Computed values

* NbHfO4(001) surface (P2_1/c), 8.0 Å thick film: GGA-PBE electronic DOS in a window of about ±0.2 eV centered on the Fermi energy 0.627 states/eV per atom
* Ti2ZrHfMg2O10 (Cm): SCAN calculated VBM–CBM gap 3.41 eV